First-principles data

Compound	Case	Theory	Remark	Result
O vacancy with added N near the amorphous Al2O3/amorphous InGaZnO4 interface	in the amorphous InGaZnO4, 0.7 Å away from interface 2	r2SCAN	one site in one model; the glass itself may hold the carrier; the same calculation in HSE06 missed its lab check	trap energy E_T − E_V for the +1/0 transition, with respect to the a-InGaZnO4 valence band 1.03 eV
interstitial O near the interface of amorphous SiO2 on amorphous InGaZnO4	1.6 Å into the amorphous SiO2 from interface 2, bonded to 2 O at charge +2, bonded to 2 Si at charge -2	HSE06	one site in one model; the defect moves or rebonds away from this site; not converged with the cell's size; this method missed its lab check	trap energy E_T − E_V for the 0/-2 transition, with respect to the a-InGaZnO4 valence band 2.18 eV; (0/-2) charge transition level below the CBM of amorphous InGaZnO4 0.44 eV; trap energy E_T − E_V for the 0/-2 transition, with respect to the a-SiO2 valence band 3.23 eV; (0/-2) charge transition level below the CBM of amorphous SiO2 4.24 eV